vdW-DF2 run on In7PbO12 (space group P-1), well-separated dopants (remark: doubtful: it includes the strain energy of another functional's geometry) finished: pair interaction energy E_int (negative values indicate attraction) = -0.042 eV
DFT (PBEsol) run on MgLaAg2 (space group P63/mmc), (10-10) surface, 12.5 Å film finished: DOS within ~0.2 eV of E_F = 0.900 states/eV per atom
HSE06 hybrid DFT run on ScInS2 (space group P63/mmc), (11-20)-oriented surface, 5.5 Å thick film finished: E_vac − E_VBM = 4.63 eV
r2SCAN+SOC run on BaAu3Si (space group I4mm), Au-site Zn (9-fold site), substitution level 1/15 finished: DOS within ~0.4 eV of E_F = 0.387 states/eV per atom
r2SCAN meta-GGA run on PtAu2Zn (space group I-4m2), Pt-site Mn, substitution level 1/8 finished: DOS within ~0.4 eV of E_F = 0.270 states/eV per atom, spin polarisation near the Fermi level = -9.13 %, net μ_spin per cell = 4.471 μ_B, largest atomic spin magnetic moment = 4.311 μ_B
DFT (PBEsol) run on Fe3PtNi12 (space group Pmmm), neutral Fe on the Ni site (site 4 of 5), supercell size: 32 atoms finished: DOS within ~0.4 eV of E_F = 0.988 states/eV per atom, spin polarisation near the Fermi level = -50.09 %, net μ_spin per cell = 34.4 μ_B, largest atomic spin magnetic moment = 2.858 μ_B
DFT (PBEsol) run on Cu3Au-type PtCu3, Pt-site Y, substitution level 1/8 finished: ΔE_sub = 0.68 eV
DFT (PBEsol) run on Ba3TaTi2O9 (space group P-3m1) finished: calculated band gap E_g = 0.00 eV
HSE06 hybrid DFT run on Cd2Hg2Se3Te (space group P3m1), Se-site P (next to 1 Cd and 3 Hg), substitution level 1/12 finished: calculated widest band gap in the vicinity of the Fermi level = 0.336 eV, calculated energy of the lowest unoccupied state relative to the highest occupied state = 0.000 eV
PET-OMat-S (machine-learned potential) run on Fe5Pt2PdNi2 (space group Pmmm), (110)-oriented surface, 6.4 Å thick film finished: surface formation energy = 1.82 J m-2
HSE06 hybrid DFT run on FeCoPt (space group I4mm), (110)-oriented surface, 9.5 Å thick film finished: DOS within ~0.2 eV of E_F = 0.309 states/eV per atom, spin polarisation near the Fermi level = -46.07 %, largest atomic spin magnetic moment = 3.515 μ_B
DFT (PBEsol) run on IrRh2In3, (010)-cut slab, thickness ≈ 13 Å, indexed as {110} in the underlying cubic cell, Tl substituted for the outermost In finished: DOS within ~0.2 eV of E_F = 0.524 states/eV per atom